With vdW-DF2, we obtain for Ag4Ge2TeS5 (Cm) an Ag2GeS3–Ag2GeTe3 mixing energy (Cmc21 endmembers as reference) of 9.586 meV atom⁻¹.